Computed values

- amorphous In-Ga-Zn oxide (In:Ga:Zn = 1:4:1), O atom (bonded to 3 Ga and 1 Zn; 3.84 Å from the defect) at an O vacancy (charge +2; the missing O was bonded to 1 In and 2 Ga; nearest metals Ga at 2.1 Å, Ga at 2.3 Å, Ga at 2.5 Å, In at 2.9 Å and Ga at 2.9 Å): LAK on r²SCAN geometries (remark: such values missed their lab check; a learned potential made the glass) C_Q(¹⁷O) 2.86 MHz
- interstitial O at the metastable form of the coincidence interface of C54 TiSi2(001) with N-terminated TiN(111), one solute atom per 1.38 nm², matched at 7:19 surface cells, rotated by 4.2°, TiN strained by -3.1% and -3.6%, with a the shortest axis and c the longest: DFT-PBEsol (remark: the same calculation in r2SCAN missed its lab check; an idealized interface, with no sites tried inside the TiN; the clean interface may be only metastable; the fracture surfaces are metastable; the conductor would break within itself first) ΔW_sep per solute atom (Rice-Wang), solute on the TiN fracture surface, negative for embrittlement 3.59 eV
- PtCl₂(CO)₂(a) + H(a) → PtCl(CO)₂(a) + HCl(a) step at the silicon-terminated (011) plane of PtSi (indexed with b < a < c): harmonic transition-state theory on RPBE//rev-vdW-DF2 (remark: a bond is so stretched that an adsorbate may be little more than its pieces; further bonds break past the saddle) log10 of the reverse reaction rate per site in s⁻¹ at unit coverages and 300 °C 8.2
- Ir(C2H4)2Cp adsorbed on Al/Ir-terminated IrAl(110): detailed balance with unit sticking on rev-vdW-DF2 (remark: this method missed its lab check on binding energies) log10 of the rate constant for desorption in s⁻¹ at 200 °C 11.1, log10 of the rate constant for desorption in s⁻¹ at 300 °C 12.1, log10 of the rate constant for desorption in s⁻¹ at 400 °C 12.8